LiV2WO6 [R3] / r2SCAN / magnetic moment per atom: 0.00 μ_B/atom
ScO(OH)·H2O [Pmn2_1, #31] / r2SCAN+D4 / magnetic moment per atom: 0.00 μ_B/atom
magnesium chromium molybdenum oxide (MgCrMoO4) [C2, #5] / HSE06 / calculated minimum direct band gap: 2.73 eV / density: 5.16 g/cm3
rubidium mercury tin fluoride (Rb2Hg3Sn2F12) [C2/m, #12] / r2SCAN+rVV10 / E_form: -2.46 eV/atom
AuCu3-type In3Th / phonons alone in r2SCAN, at 300 K / electron mean free path λ (300 K): 12.5 nm
PdGe2Se2S2 [P2/m, #10] / r2SCAN+rVV10 / interlayer slip barrier per unit area: 3.00 meV Å⁻² / interlayer sliding barrier (at the harder gap if there are two): 3.00 meV Å⁻²
sodium lithium lead fluoride (NaLiPb2F6) [R3, #146] / a switching path (energies and Berry phases in r2SCAN) / theoretical polarization switching field: 31.3 MV/cm
tungsten beryllium phosphide (WBeP2) [R3m, #160] / r2SCAN / magnetic moment per atom: 0.00 μ_B/atom
ThCoAl [C2/m] / PBEsol / E_form: -0.50 eV/atom
ordered Na0.5Li0.5Pb [R-3m, #166] / r2SCAN+rVV10 / density: 7.18 g/cm3 / decomposition energy ΔEd (compound minus competing phases): 19 meV per atom / E_coh per atom: 2.50 eV/atom / D(EF): 0.11 per eV per atom
HgLi2SiO4 [Pnma, #62] / r2SCAN / calculated minimum direct band gap: 2.42 eV
protactinium manganese boride (PaMnB2) [Pnma, #62] / r2SCAN / density: 11.09 g/cm3 / E_coh per atom: 5.93 eV/atom / D(EF): 0.094 per eV per atom